{"compound": "2H-tantalum disulphide", "space_group": "P6₃/mmc, No. 194", "method": "r2SCAN+rVV10", "average DOS within approximately ±0.2 eV of the Fermi level [states/eV per atom]": 0.709}
{"compound": "Fe5Pd2PtNi2", "space_group": "P4mm", "method": "r2SCAN meta-GGA", "average DOS within approximately ±0.2 eV of the Fermi level [states/eV per atom]": 0.672, "degree of spin polarisation around EF [%]": -59.61, "highest spin moment of any atom [μ_B]": 3.228}
{"compound": "rhombohedral PdNi", "space_group": "R3̄m, No. 166", "system": "(0001) plane strained biaxially by +1.5%, remaining dimensions unchanged", "method": "DFT (PBEsol)", "average DOS within approximately ±0.2 eV of the Fermi level [states/eV per atom]": 1.628, "Fermi velocity averaged over the Fermi surface [10⁵ m/s]": 2.846, "degree of spin polarisation around EF [%]": -77.06, "highest spin moment of any atom [μ_B]": 0.795, "mean in-plane stress σ∥ (positive = tensile) [GPa]": 6.566}
{"compound": "Hf4Cr2CN", "space_group": "P-3m1", "method": "optB88-vdW", "average DOS within approximately ±0.2 eV of the Fermi level [states/eV per atom]": 0.615, "degree of spin polarisation around EF [%]": 1.85, "highest spin moment of any atom [μ_B]": 2.497}